{"compound": "Y3ZnN", "space_group": "Pnma", "system": "neutral Y vacancy, Wyckoff 8d, x = 0.24, y = 0.04, z = 0.74, yttrium-rich growth", "method": "r2SCAN", "E_form [eV]": 2.68}
{"compound": "Fe2MnAl", "space_group": "I4mm", "system": "neutral Mn vacancy, Mn-rich", "method": "r2SCAN", "E_form [eV]": 1.38}
{"compound": "YCo2In", "space_group": "Pmma", "system": "neutral Co vacancy, 2e site (0.25, 0, 0.92), under Co-rich conditions", "method": "r2SCAN", "E_form [eV]": 1.05}
{"compound": "PrCd2", "space_group": "P6/mmm", "system": "neutral Pr vacancy, in the praseodymium-rich limit", "method": "r2SCAN", "E_form [eV]": 2.16}
{"compound": "Zr3Pt4", "space_group": "R-3", "system": "neutral Zr vacancy, in the zirconium-rich limit", "method": "r2SCAN", "E_form [eV]": 3.19}
{"compound": "Pr3CBr5", "space_group": "P-1", "system": "neutral Br vacancy, 2i, frac. coords. 0.36 0.98 0.79, μ_Br at the Br-rich limit", "method": "r²SCAN+rVV10", "E_form [eV]": 4.03}
{"compound": "Li3SmSb2", "space_group": "P-3m1", "system": "neutral Li vacancy, site 1a at 0 0 0, Li-rich", "method": "r2SCAN", "E_form [eV]": 1.13}
{"compound": "PdGeS3", "space_group": "C2/m", "system": "neutral Pd vacancy, in the palladium-rich limit", "method": "r²SCAN+rVV10", "E_form [eV]": 2.93}